Computed values

Task: estimate the the RPA on formation and cohesion (on PBEsol's orbitals) result for Pd2Si (Pnma).
Answer: formation energy by the RPA -0.69 eV per atom and cohesive energy by the RPA 4.49 eV per atom
Measurements on Pd2Si (P-62m) find a formation enthalpy of -240.2 kJ/mol.

Q: What does AFQMC on cohesion (against r2SCAN) give for CaZnH4 (#121)?
A: The correction by AFQMC to the cohesive energy is -0.08 eV per atom.

Task: estimate the DFT (r2SCAN) result for Ba2Mn2As2O (#115).
Answer: net moment 0.0 μB/atom

Task: estimate the r2SCAN+rVV10 result for Rb2MoBr6 (I4/mmm).
Answer: density 4.36 g/cm³, energy above competing phases -48 meV/atom and cohesive energy 3.17 eV/atom